formula & symmetry & theory & calculated lowest direct band-gap energy E_dir [eV] \\
\hline
RbLiZnS2 & C2/c & DD-RSH-CAM & 4.774 \\
O4Sr3Zn & I-42m & PBEsol & 2.413 \\